amorphous HfO₂ with 6.7 F/nm², reaction Hf(hfac)* + F* + Hhfac(g) → Hf(hfac)2* + HF(g) at a top Hf atom (originally bonded to 5 F and 1 O), in-plane supercell area: 1.19 nm2 | HSE06-D3(BJ)//r²SCAN+rVV10 (remark: not checked against measurements; a state may be metastable; crowded by its periodic images; one patch of a glass that a learned potential made; the surface is metastable, as it has a lower form) | ligand-uptake reaction energy -0.14 eV